IrAl [Pm-3m], Al on Ir's site by r²SCAN => relaxation volume in a 216-site supercell 2.7 Å^3, distance from the point-defect atom to the closest aluminum atom 2.64 angstrom, Q_Bader(Al), defect atom 1.58 e
VSi2 [P6222], Ge on V's site by r²SCAN => relaxation volume in a 243-site supercell 8.1 Å^3, distance from the point-defect atom to the closest silicon atom 2.52 angstrom, displacement of the Ge defect atom from its site center 0.37 angstrom, Q_Bader(Ge), defect atom -0.16 e